Calculated properties

formula  space group  system  theory  remark  result
FeRuTiGe  F-43m  -  PBEsol  -  Voigt–Reuss–Hill shear modulus 120.4 GPa; Young's modulus (Voigt–Reuss–Hill average) 309.4 GPa; c11 407.8 GPa; c12 156.7 GPa; c44 117.0 GPa; Poisson's ratio ν_H in the Hill approximation 0.285
Ba2MnO4  I4/mmm  (001) surface, 13.1 Å film  vdW-DF-cx  not the ground state  magnetic moment 0.4 Bohr magnetons per atom
PbIn5Cu4Ti6  Amm2  -  HSE06  doubtful: the cell and its end members may not have kept one structure  mixing energy relative to Ti3Cu2In3 and Ti3Cu2Pb3 in the P-62m structure -11.41 meV per atom
Pb2SrO2Cl2  C2/m  neutral lithium interstitial defect (Li_i), relative to the pure elements, supercell of 28 atoms  PET-OMAD-S (machine-learned potential)  doubtful: it includes the strain energy of another functional's geometry  formation energy E_f -0.8 eV
Sc7Cl12  R-3  -  SCAN  -  near-Fermi-level density of states (DOS, window half-width ≈ 0.4 eV) 0.721 states/eV per atom
Sr3Zn3SiGe2  R32  -  PBEsol  -  bulk modulus B 53 GPa
Tl2CN2  P-1  neutral nitrogen antisite on the carbon site (N_C) (site 2 of 2), 30-atom supercell  r²SCAN  -  average displacement of first-nearest-neighbor atoms away from the defect site -0.054 Å; maximum displacement of a host atom from its unrelaxed position 0.345 Å
(11-20)-oriented Ag6TeO6 surface  R-3  5.1 Å thin film  r²SCAN  -  conduction band minimum below the vacuum level 4.9 eV
(101)-oriented Cs2SCl4Br2 surface  I4/mmm  11.9 Å thin film  HSE06  -  valence band maximum below the vacuum level 6.5 eV
BiSbTe3  C2/m  tellurium-site phosphorus (P_Te) (next to 4 Te), 8.33% P-doped  PBEsol  -  lattice constant a 18.75 Å; lattice parameter b 4.266 Å; c lattice constant 7.812 Å; average distance from the impurity site to the 4 nearest atoms 2.838 Å; relative change in mean atomic volume -3.558 %
(100)-oriented MnB surface  Cmcm  8.7 Å thin film  PET-OMat-S (machine-learned potential)  -  specific surface energy 3.3 J/m^2
Zn4MoZr  F-43m  neutral vacant zinc site (Va_Zn), 24-atom supercell  r²SCAN+SOC  -  near-Fermi-level density of states (DOS, window half-width ≈ 0.4 eV) 0.626 states/eV per atom
(100)-oriented Au8Co surface  I4/mmm  17.4 Å thin film  PBEsol  not the ground state  calculated band gap 0.0 eV
CuLi3Cl4  R3m  chlorine-site tellurium (Te_Cl) (site 4 of 4), 1 out of 16  HSE06  doubtful: it includes the strain energy of another functional's geometry  ΔE_sub 3.6 eV
Ni  Fm-3m  W substituting for Ni, 1 in 27  HISS  doubtful: the cell isn't fully relaxed  near-Fermi-level density of states (DOS, window half-width ≈ 0.4 eV) 0.242 states/eV per atom; degree of spin polarisation around E_F 21.32 %; net magnetic moment of the simulation cell (spin only) 23.05 μB; highest spin moment of any atom 1.121 μB
AlGa4InSb6  P2  neutral native indium interstitial (In_i), relative to the pure elements, supercell of 24 atoms  TM  doubtful: it includes the strain energy of another functional's geometry  formation energy E_f 1.6 eV
cementite-type Fe3B  -  -  r²SCAN  -  cell volume per atom 10 A^3/atom
Co2Ir3W  -  (110) thin film, thickness: approx. 8 Å, indexing: ordered cell, substitution: Ru for outermost Co  PBEsol+DMFT  -  highest long-lived on-site d-electron moment in the paramagnetic (PM) phase 0.498 μB; instantaneous d-shell moment (maximum over sites) 1.621 μB; quasiparticle mass renormalization 1.336
L12 Cu3Pd  -  palladium-site silver (Ag_Pd), 1 out of 8  MACE-MPA-0 (machine-learned potential)  -  ΔE_sub 0.7 eV
AgAl  P4/mmm  (100) surface, 12.8 Å film  LDA  doubtful: it includes the strain energy of another functional's geometry  specific surface energy 1.2 J/m^2
WSi4C5  R3m  tungsten-site vanadium, 1 out of 4  HSE06  -  near-Fermi-level density of states (DOS, window half-width ≈ 0.4 eV) 0.146 states/eV per atom
(110)-oriented In3HfSc2 surface  P4/mmm  6.7 Å thin film  r²SCAN  -  specific surface energy 1.2 J/m^2
Sc2FeSiSn  C2/m  neutral tin antisite on the iron site (Sn_Fe), relative to the pure elements, supercell of 30 atoms  HSE06  doubtful: it includes the strain energy of another functional's geometry  formation energy E_f 1.2 eV
NiB  C2/c  boron-site chlorine (Cl_B), 1 out of 16  r²SCAN+SOC  -  near-Fermi-level density of states (DOS, window half-width ≈ 0.4 eV) 0.391 states/eV per atom
MnCs2Br6  Fm-3m  -  PBEsol  -  cell volume per atom 32 A^3/atom
(010)-oriented NbTaSnO6 surface  Cm  3.8 Å thin film  PBEsol  -  calculated band gap 3.0 eV
Al3In2P5  C2  -  PBEsol+D3(BJ)  -  harmonic mean of the directional hole effective masses 0.283 m0
Al2PtCo2IrMn2  P-4m2  cobalt-site nickel (Ni_Co) (site 1 of 2), 1 out of 8  PBEsol  -  ΔE_sub 0.0 eV
(001)-oriented TiHfGe surface  I4/mmm  14.7 Å thin film  HSE06  -  calculated band gap 0.0 eV
Al5Rh2  P63/mmc  -  rev-vdW-DF2  -  near-Fermi-level density of states (DOS, window half-width ≈ 0.4 eV) 0.171 states/eV per atom
TiNb2WCo2  I4mm  -  PBEsol  -  cell volume per atom 14 A^3/atom
Bi-I  -  substitutional strontium (Sr_Bi), 1 out of 32  optB88-vdW  doubtful: it includes the strain energy of another functional's geometry  ΔE_sub -1.0 eV